When Se substituting for O in alpha-Al2O3 in R-3c, No. 167 (charge +1, spin 1/2, about C2 symmetry, nucleus: O with 4 Al at 1.89 to 2.05 Å, 2.72 Å from the atom with the most spin, mean of 2 alike) is calculated with DD-PBE0 on HSE06 geometries (remark: this charge is never the stable one), the isotropic ¹⁷O hyperfine coupling a is -35.6 MHz, the axial ¹⁷O hyperfine coupling b (A∥ = a + 2b) is -12.8 MHz, the quadrupole coupling eQVzz/h of ¹⁷O is 2.07 MHz and the net spin on the atom (in its Voronoi cell) is 0.081 electrons.